Calculated properties

a mean-field microkinetic model on RPBE//rev-vdW-DF2 (worse than guessing on published processes) gives thermal ALD of MoSi2 on Mo/Si-terminated tetragonal MoSi2(110) from MoH2Cp2, then Si3H8 (doses: 10 Pa for 2 s then 100 Pa for 10 s, with 5 s purges) (remark: this model missed its lab check; the precursor already loosens a ligand as it lands; the model has no sink for the precursor's carbon, so any that stays limits growth; no growth of MoSi2, with solid C favoured; that may be false, as this functional puts deposition too far uphill) a net Mo GPC at 100 °C of 0.00 atoms/nm², a net Si GPC at 100 °C of 0.00 atoms/nm², a net Mo GPC at 200 °C of 0.00 atoms/nm², a net Si GPC at 200 °C of 0.00 atoms/nm², a net Mo GPC at 300 °C of 0.00 atoms/nm² and a net Si GPC at 300 °C of 0.00 atoms/nm².